Computed values

| Crystal | Space group | System | Functional | Remark | Result |
|---|---|---|---|---|---|
| IrCoGa2 | P4/mmm, tetragonal | copper-on-cobalt substitution, 1 out of 8 | DFT-r2SCAN | doubtful | net spin moment of the cell 5.848 μB |
| Mg2CdHgSe4 | I-42m, tetragonal | gold-on-mercury substitution, 1 out of 4 | DFT-HSE06 | doubtful | net spin moment of the cell 1 μB |
| CoPtGe4(11-20) surface | R-3m, rhombohedral | thickness t = 4.1 Å | PET-OMat-S (machine-learned potential) | - | surface energy 0.9 J/m² |
| Pt4S2Se3Te3 | - | bromine-on-tellurium substitution (site 1 of 3) in a sheet, 1 out of 6 | rVV10 | doubtful | work function 4.4 eV |
| MnZnTi2O6 | R3, rhombohedral | - | DFT-PBEsol | - | largest spin moment on one atom 4.019 μB |
| ordered CdS0.5Te0.5 | I-42d, tetragonal | - | DFT-r2SCAN | - | hole mass (harmonic mean over directions) 0.285 m_e; shear modulus (Hill average) 15.59 GPa; Young's modulus (Hill average) 42.31 GPa; elastic constant C11 61.27 GPa; elastic constant C12 43.15 GPa; elastic constant C13 43.71 GPa |
| Co2Cu2Al3 | I4mm | - | DFT-r2SCAN | - | density of states within about 0.4 eV of the Fermi level 0.390 states/eV per atom; spin polarisation near the Fermi level 5.02 %; largest spin moment on one atom 0.646 μB |
| Co3Ni2Ag3 | Cmmm | - | PET-OMat-S (machine-learned potential) | - | elastic Debye temperature 323.1 K |
| SnSi8C(0 1 0) surface | Cm, monoclinic | thickness t = 5.6 Å | DFT-PBEsol | - | work function 4.7 eV |
| Mg2La3In4 | C2/m, monoclinic | - | PET-MAD-S 1.6 (machine-learned potential) | - | lowest optical phonon at the zone centre (negative if imaginary) 33.96 cm⁻¹ |
| 4H-silver | - | antimony substitutional (site 1 of 2), 1 out of 36 | DFT-r2SCAN | doubtful | substitution energy 0.1 eV |
| Mn4Pt2CuAg | C222 | - | DFT-HSE06 | not the ground state | magnetic moment 2.3 μB per atom |
| barium | - | slab model of the (0001) surface, ca. 14 Å thick, outermost barium exchanged for europium | DFT-PBEsol | - | work function 2.6 eV |
| MgSc2Ge2(1 0 1) surface | P4/mbm, tetragonal | thickness t = 12.0 Å | DFT (LDA) | - | work function 3.6 eV |
| Ag2S3 | Fdd2 | (100) surface, 15.0 Å film | DFT (LDA) | - | ionization energy 5.5 eV |
| Ge2SnTe4(1 1 0) surface | C2/m, monoclinic | thickness t = 3.9 Å | r²SCAN+SOC | doubtful: it includes the strain energy of another functional's geometry | surface energy 0.2 J/m² |
| TiMo2GaC2 | P63/mmc, hexagonal | neutral gallium-on-titanium antisite, cell size N_atoms = 48 | DFT-r2SCAN | - | density of states within about 0.4 eV of the Fermi level 0.423 states/eV per atom |
| RhNi2Al3(1 0 1) surface | P4/mmm, tetragonal | thickness t = 13.8 Å | DFT-PBEsol | - | surface energy 2.4 J/m² |
| Y2RuIr3Si4 | C222, orthorhombic | antimony-on-silicon substitution (site 2 of 3), 1 out of 12 | DFT-PBEsol | - | density of states within about 0.4 eV of the Fermi level 0.464 states/eV per atom |
| TaFeSi(1 0 0) surface | Pnma, orthorhombic | thickness t = 6.1 Å | DFT-PBEsol | - | density of states within about 0.2 eV of the Fermi level 0.924 states/eV per atom; spin polarisation near the Fermi level -21.93 %; largest spin moment on one atom 0.954 μB |
| ZrSn2S2Se4 | Cm, monoclinic | - | rVV10 | - | shear modulus (Hill average) 16.31 GPa; Young's modulus (Hill average) 41.88 GPa; Poisson's ratio (Hill average) 0.284 |
| Zn3WN4 | Pmn21, orthorhombic | phosphorus-on-nitrogen substitution (site 3 of 3), x_P = 6.25% | DFT-HSE06 | - | lattice constant a 6.616 Å; lattice constant b 5.728 Å; lattice constant c 5.379 Å; mean distance from the doped site to its 4 nearest neighbours 2.286 Å; change in volume per atom 3.644 % |
| ordered PbS0.6Se0.4(1 1 0) surface | C2/m, monoclinic | thickness t = 8.0 Å | HSEsol+SOC | - | computed band gap 1.1 eV |
| ScHfIr2 | - | slab model of the (100) surface, thickness ≈ 9 Å, indexed as {110} in the underlying cubic cell | MS1 | - | density of states within about 0.2 eV of the Fermi level 0.597 states/eV per atom |